DFT results

| crystal | symmetry | system | theory | remark | mean in-plane normal stress in the tension-positive convention [GPa] |
|---|---|---|---|---|---|
| B20 CoSi | P213 | -4.5% biaxial strain in the (001) plane | WC | doubtful | -22.91 |
| Ba₂PdO₃ | Immm | +3% biaxial strain in the (001) plane | r2SCAN meta-GGA | - | 5.066 |
| Cu2HgSiSe4 | I-4 | -2.4% biaxial strain in the (001) plane | DFT (PBE) | doubtful | -1.635 |
| cinnabar-type cadmium telluride | - | -3% biaxial strain in the (10-10) plane | DFT (PBE) | - | -2.102 |
| Sn₂Ge₂SeSTe₂ | Pm | -1.5% biaxial strain in the (001) plane | rev-vdW-DF2 | - | -1.210 |
| AuAgSn₈ | C222 | -0.75% biaxial strain in the (001) plane | DFT (PBEsol) | - | -0.716 |
| Cu₆SeS₅ | Cm | -1.6% biaxial strain in the (010) plane | DFT (PBEsol) | doubtful | -2.254 |
| Au7Cu3 | C2 | +3% biaxial strain in the (100) plane | DFT (PBE) | - | 2.787 |
| SnPb2Si3Ge6 | P31m | -2.4% biaxial strain in the (0001) plane | DFT (PBEsol) | - | -3.489 |
| InGa₄As₂Sb₃ | I4̄m2 | +2.4% biaxial strain in the (001) plane, other dimensions held | DFT (PBEsol) | - | 2.627 |
| BaSrHf₂O₆ | P4/mmm | +3% biaxial strain in the (110) plane | DFT (PBEsol) | - | 9.110 |
| ScInO₃ | R3c | +2.4% biaxial strain in the (0001) plane, other dimensions held | DFT (PBEsol) | - | 9.712 |
| ordered Sc₀.₅In₀.₅N | R3̄m | +2.4% biaxial strain in the (0001) plane | DFT (PBEsol) | - | 9.635 |
| Ge2SiN4 | Pm | +3% biaxial strain in the (001) plane | DFT (PBEsol) | - | 10.51 |
| PtSn4 | Ccce | +1.5% biaxial strain in the (001) plane | r2SCAN meta-GGA | - | 1.772 |
| Cs2AgSbI6 | P4/mmm | +3.6% biaxial strain in the (100) plane | LAK | - | 0.917 |
| Pb2SeTe | Pmc21 | +1.5% biaxial strain in the (100) plane | DFT (PBEsol) | - | 0.868 |
| MgCd₅S₃Te₃ | Pm | +3.6% biaxial strain in the (001) plane, other dimensions held | DFT (PBE) | - | 3.050 |
| In2O3 | Pbca | -3% biaxial strain in the (001) plane | DFT (PBE) | - | -6.687 |
| TiSiN₂O | P2₁ | +4.5% biaxial strain in the (001) plane, other dimensions held | r2SCAN meta-GGA | - | 12.79 |
| InGaO₃ | R32 | -2.25% biaxial strain in the (0001) plane | DFT (PBE) | - | -8.331 |
| Ca₃Hf₃Cd₂C₂ | P4̄m2 | -3% biaxial strain in the (001) plane | r2SCAN meta-GGA | - | -5.384 |
| SnSb | Pmna | -2% biaxial strain in the (001) plane | DFT (PBE) | - | -1.417 |
| CdSnO₃ (cadmium metastannate) | C2/m | -2% biaxial strain in the (001) plane | DFT-LDA | - | -2.463 |
| Sc6InN7 | R-3m | -3% biaxial strain in the (0001) plane | DFT (PBEsol) | - | -16.04 |
| NiCu₃ | R3̄m | -1% biaxial strain in the (0001) plane | DFT (PBE) | doubtful | -3.318 |
| LaCuOS (lanthanum copper oxysulfide) | P4/nmm | +1.5% biaxial strain in the (110) plane | PBE+U | doubtful | 1.880 |
| ordered InSb₀.₅As₀.₅ | P4̄m2 | +3% biaxial strain in the (001) plane | DFT (PBE) | - | 1.577 |
| YbMg₂Bi₂ | P3̄m1 | +2.4% biaxial strain in the (0001) plane | DFT (PBE) | - | 1.775 |
| ScGa₂AlO₆ | Cm | +4.5% biaxial strain in the (001) plane, other dimensions held | DFT-LDA | - | 15.71 |
| W₂MoO₉ | Cmmm | -4.5% biaxial strain in the (010) plane | DFT (PBEsol) | - | -26.76 |
| Hf2GeSiO8 | I-4 | -2.4% biaxial strain in the (110) plane | DFT (PBEsol) | - | -9.397 |